Calculated properties

compound & space group & case & theory & remark & result \\
\hline
CsCuCl$_2$Br(100) slab & Cmcm & d$_{slab}$ = 10.8 Å & PBE & - & total magnetic moment per atom 0.13 μB per atom \\
HfWV$_2$O$_8$ & Pmmm & - & PBE & - & total magnetic moment per atom 0.28 μB per atom \\
VW$_2$SiGe$_5$ & Cm & - & MACE-MPA-0 (machine-learned potential) & - & transverse sound velocity v$_t$ of the polycrystalline aggregate 3.574 km/s; Debye temperature Θ$_D$ from the average sound velocity 476.9 K \\
Cd4SnSiO8 & P2/m & - & PBEsol & - & average volume per atom 11.8 Å^3/atom \\
ordered Ga$_{0.5}$Al$_{0.5}$Te & P3m1 & sheet, 1 layer thick & r2SCAN+D3(BJ) & doubtful & E$_{vac}$ − E$_{CBM}$ 3.15 eV \\
L12 PtNi$_3$ & - & Zn atom occupying a Pt lattice site (ZnPt), 1 in every 8 substituted & PET-OMat-S (machine-learned potential) & - & substitution energy E$_{sub}$ -0.18 eV \\
BiSbSe3 & R3m & sheet, 3 layers & PET-OMat-S+D3(BJ) (machine-learned potential) & - & energy of cleavage 0.37 J/m2 \\
Pt3Se5S & R3 & sheet, 3 layers & PBE+D3(BJ) & doubtful: the gap is so narrow that the bands may be crossed or inverted & calculated lowest direct bandgap 0.056 eV \\